crystal & symmetry & system & functional & remark & result \\
\hline
tetragonal ZnMnSe$_2$ & I$\bar{4}$2d & - & Meep, on r2SCAN with the gap of HSE06 & - & polarization extinction ratio (PER) of the wire grid at 193 nm 37.9 dB; TM transmittance of the wire-grid polarizer at 193 nm 27 % \\
ZrNbN2 & P63/mmc & - & r²SCAN & - & rms group velocity of electrons at the Fermi energy 4.52 10⁵ m/s; a-axis plasma energy ħω_p 4.58 eV; plasma frequency ω$_p$ along b 4.58 eV; unscreened plasma frequency along c 5.45 eV; anisotropy ratio of the plasma frequency (max/min) 1.19 \\
Ba4SrO5 & Cmcm & wavelength: 248, thickness: 2000, diameter: 80, bias: 5, gap: HSE06, bands: semilocal & AMSET (on r2SCAN's bands) & - & electron drift mobility in the photodiode 17.9 cm2/V·s; hole mobility in the photodiode 6.8 cm2/V·s \\
triclinic Ga$_2$SiO$_5$ & P$\bar{1}$ & - & r²SCAN & - & ΔE$_f$ -2.41 eV per atom \\
monoclinic Y$_2$MgZrS$_6$ & P2$_1$/c & - & MPB, on r2SCAN+rVV10 with the gap of HSE06 & - & lower wavelength bound of a waveguide's anomalous-dispersion regime 748 nm \\
hexagonal dihafnium sulfide (Hf$_2$S) & P6$_3$/mmc & - & r²SCAN & - & Allen-Dynes logarithmic average frequency ω$_{ln}$ calculated with the r2SCAN functional 15.2 meV; λ × mean-squared phonon energy 112 meV² \\
CuAu-I In$_{0.5}$Al$_{0.5}$As & - & - & HSE06 & - & calculated energy band gap 1.53 eV \\
trigonal Hf$_4$V$_3$C$_3$Cl$_7$F & P3m1 & - & r2SCAN, for the best-conducting or the mean polarisation & above a zero of ε1 at 0.47 eV that is too damped to count & energy of the first plasmon for the polarisation of highest conductivity or averaged over polarisations 21.60 eV \\
orthorhombic GaO(NO$_3$) & Pca2$_1$ & - & r2SCAN+rVV10 & - & volume 11.5 Å³/atom \\
orthorhombic CaLaFeO$_4$ & Cmc2$_1$ & (001) surface & r2SCAN+U & - & E$_{surf}$ 1.10 J m⁻² \\
Sn3W2O9 & P-1 & - & r²SCAN & - & calculated energy band gap 2.67 eV \\
SnTa2MoSe3S3 & P-1 & - & r²SCAN & - & static ε$_r$ 31.1 \\
trigonal ordered Cs$_{0.5}$Na$_{0.5}$SnSb & P3m1 & temperature: 600, bands: hse06, carriers: electrons, doping: 19 & r2SCAN's bands fitted to HSE06's (with spin-orbit coupling) & - & E$_{CBM}$ − E$_{VBM}$ of the bands used (HSE06+SOC) 0.34 eV \\
NbAs2Se2 & R-3m & - & rev-vdW-DF2 & - & volume 22.4 Å³/atom \\
monoclinic BaCu$_2$SiTe$_4$ & Cc & - & HSE06 & - & calculated energy band gap 1.10 eV \\
Mo4O7F & P1 & - & r²SCAN & - & ΔE$_f$ -2.12 eV per atom \\
tetragonal BaCu$_6$O$_4$ & I4$_1$22 & temperature: 300 & Boltzmann equation in r2SCAN+U & - & average lattice thermal conductivity at room temperature (r2SCAN+U) 1.13 W/m-K; lattice thermal conductivity along the least conductive direction at room temperature (BTE, r2SCAN+U) 0.95 W/m-K; lattice thermal conductivity anisotropy κ$_{max}$/κ$_{min}$ at room temperature (r2SCAN+U, BTE) 1.56; mean relative phonon linewidth at room temperature (BTE, r2SCAN+U) 3.08 %; wave-like tunneling fraction of the lattice thermal conductivity at room temperature from the Boltzmann transport equation with r2SCAN+U 23.82 % \\
tetragonal magnesium cobaltite (MgCo$_2$O$_4$) & P4$_1$22 & (001) surface & r²SCAN & - & E$_{surf}$ 1.49 J m⁻² \\
triclinic Na$_4$CaFe$_3$(PO$_4$)$_4$ & P$\bar{1}$ & - & HSE06, on the structure from r2SCAN+U & - & electronic contribution to the dielectric constant 2.77 \\
orthorhombic KUS$_3$ & Cmcm & - & r²SCAN & - & largest atom-resolved magnetic moment 1.21 μB; μ_0M_s 0.00 T; E(lowest non-FM order) − E(FM) -11 meV per magnetic atom \\
hexagonal PdBe$_2$ & P6$_3$/mmc & - & r²SCAN & - & bulk modulus K 172 GPa \\
rhombohedral BiGaSe$_2$ & R$\bar{3}$m & (11$\bar{2}$3) surface & r2SCAN+rVV10 & perhaps lowered by a distortion & E$_{surf}$ 0.33 J m⁻² \\
tetragonal Ta$_4$MoC$_4$ & I4/m & - & r²SCAN & - & ΔE$_f$ -0.62 eV per atom \\
BaW2O6 & C2/m & - & r2SCAN+U & - & calculated direct band gap 1.91 eV \\